| crystal | symmetry | case | functional | remark | result |
|---|---|---|---|---|---|
| monoclinic zirconium(IV) oxide | - | Ge_Zr, charge -1, spin 1/2, about C1 symmetry, nucleus: Ge with 3 O at 1.84 to 1.87 Å, part of the defect and with the most spin | DD-PBE0 on HSE06 geometries | this charge is never the stable one | ⁷³Ge NQCC (eQV_zz/h) 30.1 MHz; spin-up minus spin-down electron count in the atom's Voronoi cell 0.480 electrons |
| HfO₂(1̄11) (monoclinic, hydroxylated, 2.3 terminal OH nm⁻² + 2.3 bridging OH nm⁻²) | - | N atom (in C4H13HfN2O; bonded to 2 C and Hf, and to Hf of the surface; one of 2 alike) of the adsorbed product of the step O-Hf(NMe2)3* + H2O → O-Hf(NMe2)2(OH)* + HNMe2 (earlier: Hf(NMe2)4 binds at O-H and loses NMe2 as HNMe2), 0.76 nm⁻² coverage | r2SCAN+rVV10 | the product may have lower forms | shortest N–C bond length 1.47 angstrom; d_max(N–C) 1.48 angstrom; interatomic distance between bonded N and Hf atoms 2.16 angstrom; adsorbate–substrate bond distance d(N–Hf) 2.37 angstrom; height relative to the topmost heavy atom of the surface before adsorption 0.6 angstrom |
| gaseous ScO(OH) | - | name: hydroxooxoscandium | ωB97M-V//ωB97X-D3(BJ) | - | E(cation//cation) − E(cation//neutral) -0.76 eV; change in anion energy upon geometry optimization from the neutral structure -0.09 eV |
| the aqueous cleavage of the Si-N bond of SiF3-N(SiH3)2 (a cluster model of silicon nitride) by water | - | 3 further explicit waters, in pure water, associative path | ωB97M-V/SMD//B3LYP-D4 | this method missed its lab check; no saddle was found, so a constrained structure stands in for it | ΔE_elec of TS1 (Si–O formation, H transfer) vs. separated reactants -10.2 kJ mol⁻¹ |
| clean w-ZnO(101̄0) | - | etch step CHF3(g) → CHF2 (on 1 O) + F (on 2 Zn) (CHF3 breaking its C-F bond), 1.34 nm² supercell | r2SCAN+rVV10 | - | zero-point contribution to the activation barrier measured from the adsorbed reactant -0.06 eV; change in zero-point energy from the separated reactants to the transition state -0.04 eV; ΔZPE_ads (before reaction) 0.02 eV; ZPE correction to ΔE_rxn (product relative to separated reactants) 0.01 eV |
| CH₂CCH₂* → CH₂C* + CH₂* on Si-terminated tetragonal WSi₂(112) | - | - | harmonic transition-state theory on r2SCAN+rVV10//rev-vdW-DF2 | the same calculation in rev-vdW-DF2 missed its lab check on barriers; the surface itself rearranges | log10 of the forward rate coefficient in s⁻¹ at 200 °C 6.7; log10 of the forward rate coefficient in s⁻¹ at 300 °C 7.8; log10 of the forward rate coefficient in s⁻¹ at 400 °C 8.5; common logarithm of the rate constant of the back reaction in s⁻¹ per site, at 300 °C and unit coverages 6.0; common logarithm of the reaction probability per molecule striking the surface from the gas at 300 °C 0.0 |
| clean (0001) surface of ruthenium | - | Si atom (in Cl2Si; bonded to 2 Cl, and to 3 Ru of the surface) of reacted SiHCl3 (split into Cl2Si (on Ru), H (on Ru) and Cl (on Ru)), 0.99 nm⁻² coverage | r2SCAN on r2SCAN+rVV10 geometries | other products may be lower | Bader atomic charge q(Si) in the electronic ground state 1.62 e; final-state partial charge on Si from Bader analysis, including the charge of the core hole 0.74 e; Bader electrons gained by the adsorbate upon core-hole creation (overestimates the charge transfer) 1.47 |
| the reaction CH3CO* → CH3C* + O* on Rh(211) | - | - | harmonic transition-state theory on RPBE//rev-vdW-DF2 | - | log10 of the forward rate coefficient in s⁻¹ at 200 °C -3.5; log10 of the forward rate coefficient in s⁻¹ at 300 °C -0.9; log10 of the forward rate coefficient in s⁻¹ at 400 °C 0.9; common logarithm of the rate constant of the back reaction in s⁻¹ per site, at 300 °C and unit coverages -1.1 |
| F in place of one Si atom 5.1 Å below the Si/Ti-terminated Ti5Si3(0001) surface | - | F relaxes off the site | r2SCAN+rVV10 on rescaled rev-vdW-DF2 geometries | the same calculation in rev-vdW-DF2 missed its lab check on pure metals; the slab may have a lower magnetic state; run without spin, though it may be magnetic | substitution energy of F for Si (F referenced to gas-phase HF minus ½ H₂, Si to solid Si) 2.30 eV |
| HCl-covered MgO(100) (8.5 HCl/nm², initially bare) | - | surface unit cell of 1.41 nm² | r2SCAN+rVV10 | a rebuilt layer, which a real surface needn't reach | E_vac(modified) − E_vac(unmodified), each relative to the potential deep in the slab 2.16 eV |
| α-Al2O3 | R-3c | interstitial Pt, in its lowest form at each charge | HSE06 | not checked against measurements | donor level (0/+) above Ev 4.01 eV; dε(+1/0)/dP, referenced to the VBM 22 meV/GPa; d[EC − ε(+1/0)]/dP 29 meV/GPa |
| amorphous In-Ga-Zn-O (In:Ga:Zn = 2:1:1) | - | In atom (bonded to 5 O; 3.36 Å from the defect) at interstitial H (charge +1; as a hydroxyl; nearest metals Ga at 2.3 Å, Zn at 2.5 Å, In at 2.7 Å, Ga at 2.7 Å and Zn at 2.8 Å) | LAK on r2SCAN geometries | such values missed their lab check, which had only other elements; a learned potential made the glass | C_Q (e²qQ/h) of ¹¹⁵In 92 MHz |
| the gas-phase reaction AsEt3 + NH3 → AsEt2(NH2) + C2H6 | - | - | transition-state theory on ωB97M-V//PBE0-D3(BJ) | not checked against measurements; the barrier from the reactants' complex may be much higher | log10 of the pseudo-first-order rate constant in s⁻¹ at 100 Pa of co-reactant and 200 °C -26.4; log10 of the pseudo-first-order rate constant in s⁻¹ at 100 Pa of co-reactant and 300 °C -21.3; log10 of the pseudo-first-order rate constant in s⁻¹ at 100 Pa of co-reactant and 400 °C -17.7 |
| the gas-phase reaction CH3C(O)OH + Si(OH)3(Si(OH)3) → SiH(OH)3 + Si(OH)3(OC(O)(CH3)) | - | second reactant: a molecular model of an oxygen vacancy, which is an Si-Si bond; surface modeled: silica | ωB97X-D3(BJ) | - | length of the reacting H–O bond in the first reactant 0.97 angstrom; Mayer bond order of the first reactant's reacting hydrogen–oxygen bond 0.95; length of the reacting Si–Si bond in the second reactant 2.32 angstrom; Mayer bond order (MBO) of the second reactant's reacting Si–Si bond 0.88; Si Hirshfeld charge (reaction site, second reactant) 0.42 e |
| isolated K⁰–As⁰ atom pair | - | lowest state found, V(r)/(Z_1Z_2e²/4πε_0r) | scalar-relativistic r2SCAN | not checked against measurements | screening function at r = 0.2 Å 0.255; screening function at r = 0.25 Å 0.195; screening function at r = 0.3 Å 0.151; screening function at r = 0.35 Å 0.121; screening function at r = 0.4 Å 0.0994; screening function at r = 0.45 Å 0.0819 |
| copper (Cu) | Fm3̄m | Pd_Cu | PBEsol | this method missed its lab check | change in defect formation energy at -1.5% volumetric strain under hydrostatic deformation 62 meV; change in defect formation energy at +1.5% volumetric strain under hydrostatic deformation -58 meV; E_f(ε) − E_f(0) for biaxial strain ε = -2% in the (111) plane 123 meV; E_f(ε) − E_f(0) for biaxial strain ε = +2% in the (111) plane -82 meV; formation energy relative to the unstrained crystal at -1% strain under [100] uniaxial stress 8 meV; formation energy relative to the unstrained crystal at +1% strain under [100] uniaxial stress -5 meV |
| YAl3N4 | Cm | Mg on Y's site, an ordered alloy | DD-RSH-CAM | - | nearest-neighbour Mg–N distance, charge state +1 1.96 angstrom; Mg displacement from the ideal lattice site, charge state +1 0.43 angstrom; nearest-neighbour Mg–N distance, charge state 0 2.02 angstrom; Mg displacement from the ideal lattice site, charge state 0 0.18 angstrom; nearest-neighbour Mg–N distance, charge state -1 2.00 angstrom; Mg displacement from the ideal lattice site, charge state -1 0.03 angstrom |
| β-trisilicon tetranitride | - | C_Si-C_N associate, charge +2, spin 1/2, on the N site with 3 Si at a mean 1.73 Å, about Cs symmetry, nucleus: N with 1 C at 1.36 Å and 2 Si at 1.80 to 1.86 Å, 2.4 Å from the atom with the most spin, mean of 2 alike | PBEsol on HSE06 geometries | - | ¹⁴N Fermi contact hyperfine constant 11.1 MHz; ¹⁴N dipolar HFCC A_dip (A∥ = A_iso + 2A_dip) 1.27 MHz; ¹⁴N NQCC 2.27 MHz; spin-up minus spin-down electron count in the atom's Voronoi cell 0.023 electrons |
| Ir | Fm-3m | Ge on Ir's site | RPBE + defect scattering theory | - | residual resistivity increase per at.% of defects, dilute limit 4.08 μΩ cm per at.% |
| clean Si₀.₅Ge₀.₅(100)-p(2×2) with buckled dimers and adsorbed NH₃ | - | not dissociated, surface concentration 0.82E14 cm-2 | r2SCAN+rVV10 | one random arrangement of the alloy | shortest bond length between an N atom of the adsorbate and an Si atom of the surface 1.96 angstrom; largest Δr(N–H) upon adsorption 0.009 angstrom |
| bare NiSi(010), in the setting Pnma, whose b is the shortest axis | - | C atom (bonded to 3 H and O) of intact adsorbed MeOH, coverage 0.89 per nm² | r2SCAN+rVV10 | the thin slab distorts; the surface is metastable, as it has a lower form | interatomic distance between bonded C and H atoms 1.09 angstrom; interatomic distance between bonded C and O atoms 1.46 angstrom; height relative to the topmost heavy atom of the surface before adsorption 2.7 angstrom |
| α-PbO₂-type (TiO₂)_8 cell with 4 Ti → Sn | - | SG P1, 1 SQS cell, unstressed | r2SCAN+rVV10 | not checked against measurements; the α-PbO2-type cell's phonons weren't tested | mean bond distance around Ti 1.952 angstrom; effective number of neighbours coordinating titanium 5.6; mean bond distance around Sn 2.054 angstrom; effective number of neighbours coordinating tin 5.9 |
| gas-phase dissociative electron attachment e⁻ + Fe(dmbd)(CO)2 → Fe(dmbd)(CO)⁻ + CO | - | dmbd: 2,3-dimethylbutadiene | r2SCAN-D4//ωB97X-D3(BJ) | not checked against measurements; a ground state's spin is unsure | 0 K thermochemical limit for the reaction 0.64 eV |
| SiCl₃OH_ads → SiCl₂OH_ads + Cl_ads on silicon-terminated Mo₃Si(110) | - | - | optB88-vdW//rev-vdW-DF2 | the same calculation in rev-vdW-DF2 missed its lab check; DFT didn't follow the whole path | activation barrier relative to the adsorbed reactant 0.28 eV; apparent activation barrier, referenced to the gas-phase reactant -0.40 eV |
| hafnium zirconate (HfZrO₄) | Pc | N_O-Al_Hf associate, ordered alloy, ground-state structure in each charge state | DD-r2SCAN | the pair may not be bound; not checked against measurements | V_rel (q = -2, EF = VBM) 0.6 Å^3; relaxation volume in charge state -2 with the Fermi level at the conduction band minimum -3.7 Å^3; dE_f/dε_∥ ((001) biaxial strain, tension positive, charge state -2, EF = E_VBM) 42 meV/%; dE^f/dε under [100] uniaxial tension, charge state -2, EF = EV 48 meV/% |
| zincblende indium monophosphide | F4̄3m | Cl_P, Δμi = 0 for all elements, relative to the elemental phases | HSE06 | not checked against measurements | formation energy (EF = Eg/2) -0.15 eV; lowest-formation-energy charge state at midgap 2 e; E_f(q = +2, EF = E_VBM) -1.56 eV; E_f(q = 0, EF = E_VBM) 1.11 eV |
| dissociative ionization of gaseous PtBr by electron impact to give Pt + Br⁺ + 2 e⁻ | - | - | r2SCAN-D4//ωB97X-D3(BJ) | not checked against measurements; includes a large, rough spin-orbit shift; a ground state's spin is unsure | 0 K thermochemical limit for the reaction 14.80 eV |
| gas-phase reaction SiHMe3 + HF → SiMe3F + H2 | - | - | PBE0-D3(BJ) | - | absolute value of the TS imaginary frequency 960 cm-1; F-H distance of the breaking bond at the TS 1.232 angstrom; Si-H distance of the breaking bond at the TS 1.745 angstrom; H-H distance of the forming bond at the TS 0.936 angstrom; transition-state Si-F bond length (bond being formed) 2.022 angstrom |
| a single Mo adatom on Co(0001) under 3% of biaxial tension | - | - | r2SCAN+rVV10 | this method missed its lab check on metal adatoms; functionals disagree on its spin | E_ads (vs. isolated atom, negative = bound) -3.308 eV |
| pseudomorphic Hf film on the bare TiN(100) surface | - | - | r2SCAN+rVV10 | this method missed its lab check on wetting | energy change per atom on transferring metal from its unstrained bulk to monolayer 1 (negative when it wets) 0.18 eV; per-atom energy of added monolayer 2 with the unstrained bulk metal as zero 0.01 eV; per-atom energy of added monolayer 3 with the unstrained bulk metal as zero 0.13 eV; surface energy change Δγ at 1 ML, with the film metal referenced to its bulk 0.33 J/m²; binding energy per atom of the first monolayer relative to free atoms (positive = bound) 6.50 eV |
| wurtzite Al₀.₆₇Sc₀.₃₃N with 12.5% Ca on the cation sublattice compensated by V_N on 4.17% of N sites | - | zero stress, one Al₂₆Sc₁₆Ca₆N₄₆ special quasirandom structure (SQS) | r2SCAN | the same calculation in r2SCAN+rVV10 missed its lab check | high-frequency relative permittivity ε∞ perpendicular to c 5.16; optical dielectric constant along the c-axis 5.45 |
| Na/1T-PtSe₂ monolayer with one upper-face Se monovacancy (one Na atom, no substrate) | - | deposited from above, final relaxed position, 47 atoms in the periodic sheet | r2SCAN+rVV10 | - | E_HOMO vs. vacuum level on the side with the atom -4.69 eV; E_LUMO vs. vacuum level on the side with the atom -4.35 eV |